{"compound": "Ti3Nb2Mn6Al", "space_group": "P-3m1", "method": "isotropic Eliashberg theory in PBEsol", "isotropic Migdal–Eliashberg critical temperature [K]": 4.9}
{"compound": "BaCoInO4", "space_group": "P21/m", "method": "r²SCAN+U", "calculated density [g/cm^3]": 5.59, "energy above the lowest-energy combination of other phases [meV per atom]": 49}
{"compound": "HfTa2C2", "space_group": "R-3m", "system": "(01-18) surface", "method": "r2SCAN meta-GGA", "specific surface energy [J m-2]": 2.69}
{"compound": "trigonal BSc₃Sn₄", "space_group": "No. 162", "method": "r2SCAN meta-GGA", "cell volume per atom [Å³/atom]": 22.9}
{"compound": "NaBH4", "space_group": "P42/nmc", "method": "HSE06 hybrid DFT", "theoretical minimum vertical gap between the valence and conduction bands [eV]": 7.67}
{"compound": "monoclinic AlGe₃N₅", "space_group": "No. 12", "method": "r2SCAN meta-GGA", "ΔH_f [eV per atom]": -0.44}
{"compound": "monoclinic CdMgO₃Zn", "space_group": "No. 4", "method": "r2SCAN meta-GGA", "ΔH_f [eV per atom]": -1.90}
{"compound": "orthorhombic NdTe₃Ti", "space_group": "No. 63", "method": "r²SCAN+rVV10", "calculated density [g/cm^3]": 6.66, "energy above the lowest-energy combination of other phases [meV per atom]": 37}
{"compound": "hexagonal NiO (nickelous oxide)", "space_group": "No. 194", "system": "transition: Néel", "method": "HSE06 fit to orders, Monte Carlo", "antiferromagnetic ordering temperature T_N by HSE06 total-energy mapping [K]": 286, "experiment": "NiO (Fm-3m): Néel temperature 520 K (bulk)"}
{"compound": "monoclinic Co₃Pd₂V", "space_group": "No. 12", "system": "(001)-oriented surface", "method": "GGA-PBEsol", "specific surface energy [J m-2]": 1.92}
{"compound": "monoclinic MoN₄SrZn₂", "space_group": "No. 7", "method": "r2SCAN meta-GGA", "theoretical minimum vertical gap between the valence and conduction bands [eV]": 2.47}
{"compound": "rhombohedral In₆IrO₁₂", "space_group": "No. 148", "method": "r2SCAN meta-GGA", "ΔH_f [eV per atom]": -1.59}
{"compound": "monoclinic NiSe₅Zr", "space_group": "No. 11", "method": "r²SCAN+rVV10", "cell volume per atom [Å³/atom]": 22.1}
{"compound": "triclinic Co₃In₃P₄", "space_group": "No. 1", "method": "r²SCAN+rVV10", "cell volume per atom [Å³/atom]": 17.5}
{"compound": "monoclinic Ga₂O₅Pd", "space_group": "No. 15", "method": "r2SCAN meta-GGA", "cell volume per atom [Å³/atom]": 10.9}
{"compound": "orthorhombic AgAl₂O₄", "space_group": "No. 58", "system": "double counting: following, bands: r2scan, kelvin: 600", "method": "r²SCAN+DMFT at 600 K", "proportion of states on the magnetic ions at that gap's poorer edge [%]": 40}
{"compound": "triclinic AsBi₂Ca₂ClO₁₂P₂", "space_group": "No. 1", "method": "r2SCAN meta-GGA", "magnetic moment [Bohr magnetons per atom]": 0.00}
{"compound": "monoclinic Ni₂O₅Y₂", "space_group": "No. 12", "method": "r²SCAN+U", "cell volume per atom [Å³/atom]": 11.4}
{"compound": "trigonal Bi₂IrTe₅", "space_group": "No. 164", "method": "r²SCAN+rVV10", "magnetic moment [Bohr magnetons per atom]": 0.00}
{"compound": "triclinic O₇ScVW", "space_group": "No. 1", "method": "r²SCAN+rVV10", "cell volume per atom [Å³/atom]": 12.7}
{"compound": "monoclinic N₃SnSr₂Y", "space_group": "No. 11", "method": "r2SCAN meta-GGA", "calculated density [g/cm^3]": 5.26, "energy above the lowest-energy combination of other phases [meV per atom]": 61, "cohesion energy [eV per atom]": 4.63}
{"compound": "tetragonal AlCdGaS₄", "space_group": "No. 82", "system": "gap: G0W0, wavelength: 589, thickness: 500", "method": "an independent-particle absorption spectrum (r²SCAN, shifted to G0W0's gap)", "theoretical offset of the absorption edge above E_g [eV]": 0.04, "refractive index at 589 nm": 2.24, "Δn(589 nm)": 0.010}
{"compound": "trigonal CaO₃Sc₂", "space_group": "No. 164", "method": "r2SCAN meta-GGA", "K_0 [GPa]": 163}
{"compound": "orthorhombic LaO₅ScSr₂", "space_group": "No. 68", "system": "no spin", "method": "r2SCAN meta-GGA", "ΔH_f [eV per atom]": -3.33}
{"compound": "orthorhombic rhenium(IV) oxide", "system": "(110)-oriented surface", "method": "r²SCAN+rVV10", "specific surface energy [J m-2]": 2.02}
{"compound": "Ga8PbAs6Te", "space_group": "F-43m", "method": "r2SCAN meta-GGA", "modulus of rigidity [GPa]": 36, "E [GPa]": 90}
{"compound": "cubic Au₄Cs₃Rb", "space_group": "No. 229", "method": "r2SCAN meta-GGA", "calculated density [g/cm^3]": 6.95, "energy above the lowest-energy combination of other phases [meV per atom]": 13, "cohesion energy [eV per atom]": 2.40}
{"compound": "monoclinic Mn₄OsTc₃", "space_group": "No. 6", "method": "r2SCAN meta-GGA", "remark": "the magnetic order is undecided", "largest atom-resolved magnetic moment [Bohr magnetons]": 3.46, "μ_0M_s [T]": 0.00, "magnitude of the spin polarization at the Fermi level [%]": 5, "E(lowest non-FM order) − E(FM) [meV per magnetic atom]": -1}
{"compound": "monoclinic Cd₃Te₄Tl₂", "space_group": "No. 15", "method": "r²SCAN+rVV10", "ΔH_f [eV per atom]": -0.41}
{"compound": "orthorhombic AgAlSr", "space_group": "No. 51", "method": "r2SCAN meta-GGA", "calculated density [g/cm^3]": 4.87, "energy above the lowest-energy combination of other phases [meV per atom]": 0, "cohesion energy [eV per atom]": 3.05, "N(E_F) [per eV per atom]": 0.39}
{"compound": "Ag2BiXeF11", "space_group": "C2/c", "method": "r²SCAN+rVV10", "largest atom-resolved magnetic moment [Bohr magnetons]": 0.38, "μ_0M_s [T]": 0.00}
{"compound": "tetragonal CoGeMn₄", "space_group": "No. 131", "system": "(110)-oriented surface", "method": "r2SCAN meta-GGA", "specific surface energy [J m-2]": 1.39}